First-principles data

## isolated Ti adatom on Ag(100)
transition-state theory on PBEsol with r²SCAN+rVV10's prefactor results
remark: the same calculation in r2SCAN+rVV10 missed its lab check on barriers; the prefactor is assumed, and may be tenfold off
site-exchange rate per path with a top-layer atom, 25 °C: 6000 s⁻¹
site-exchange rate per path with a top-layer atom, 100 °C: 370000 s⁻¹
site-exchange rate per path with a top-layer atom, 250 °C: 4.1e+07 s⁻¹
site-exchange rate per path with a top-layer atom, 400 °C: 5.5e+08 s⁻¹

## Mo monomer on Al(111) with a quarter of the first-layer atoms replaced by Sn
transition-state theory on PBEsol results
remark: not checked against measurements; a lower route may have been missed; the adatom is metastable, as it's lower once it enters or rearranges the surface; the adatom is partly embedded, or the surface buckles under it; the added element's arrangement is assumed; the prefactor is assumed, and may be tenfold off
site-exchange rate per path with a top-layer atom, 25 °C: 7.8e+06 s⁻¹
site-exchange rate per path with a top-layer atom, 100 °C: 1.5e+08 s⁻¹
site-exchange rate per path with a top-layer atom, 250 °C: 4.7e+09 s⁻¹
site-exchange rate per path with a top-layer atom, 400 °C: 3.4e+10 s⁻¹

## a single Mg adatom on Au(100)
transition-state theory on RPBE with r²SCAN+rVV10's prefactor results
remark: the same calculation in r2SCAN+rVV10 missed its lab check on barriers; the prefactor is assumed, and may be tenfold off
site-exchange rate per path with a top-layer atom, 25 °C: 7.1e+10 s⁻¹
site-exchange rate per path with a top-layer atom, 100 °C: 1.7e+11 s⁻¹

## Mo monomer on Ta(110) with a quarter of the first-layer atoms replaced by Ni
transition-state theory on PBEsol results
remark: not checked against measurements; the added element's arrangement is assumed; the prefactor is assumed, and may be tenfold off
site-exchange rate per path with a top-layer atom, 25 °C: 2.5e+08 s⁻¹
site-exchange rate per path with a top-layer atom, 100 °C: 1.8e+09 s⁻¹
site-exchange rate per path with a top-layer atom, 250 °C: 1.7e+10 s⁻¹
site-exchange rate per path with a top-layer atom, 400 °C: 5.8e+10 s⁻¹